r²SCAN gives the (130) surface of Be2BPN4 (P21/c) a surface energy of 1.5 J/m².

r²SCAN gives the (10-11) surface of Ti3Ga2N2 (P-3m1) a surface energy of 1.6 J/m².

r²SCAN predicts that the BaBeO2(01-12) surface (R-3c, rhombohedral) has a surface energy of 0.7 J/m².

r²SCAN predicts that the Ni3N(11-21) surface (P6322, hexagonal) (ISPIN = 1) has a surface energy of 1.7 J/m².